First-principles data

r2SCAN predicts that La3PdAg2 in Cmmm has a DOS at E$_F$ of 0.86 per eV per atom.

r2SCAN gives La2PtCu4Ga3 in P-4m2 a DOS at E$_F$ of 0.54 per eV per atom.

r2SCAN gives NiSnSe in No. 29 a DOS at E$_F$ of 0.12 per eV per atom.

r2SCAN predicts that ScMg2Au in P4mm has a DOS at E$_F$ of 0.41 per eV per atom.

r2SCAN predicts that V$_6$Ga$_2$N in No. 139 has a DOS at E$_F$ of 0.59 per eV per atom.

r2SCAN predicts that Zr$_5$Au$_3$ in No. 123 has a DOS at E$_F$ of 0.60 per eV per atom.

r2SCAN predicts that ScAu$_8$Ga$_2$ in No. 2 has a DOS at E$_F$ of 0.29 per eV per atom.

r2SCAN gives Mg$_6$PdAu$_3$ in No. 11 a DOS at E$_F$ of 0.28 per eV per atom.

r2SCAN predicts that Ba$_2$PtCu$_6$Ga in No. 166 has a DOS at E$_F$ of 0.36 per eV per atom.

r2SCAN predicts that ZrNi4Rh in F-43m has a DOS at E$_F$ of 0.89 per eV per atom.

r2SCAN gives Hf2FeRh in Fm-3m a DOS at E$_F$ of 0.46 per eV per atom.

r2SCAN predicts that Y3MnIn3Ge2 in P-62m has a DOS at E$_F$ of 0.47 per eV per atom.